Computed values

According to LAK, PdIn in Pm-3m (+3% biaxial strain in the (001) plane) has a volume per atom of 19.1 Å³ per atom.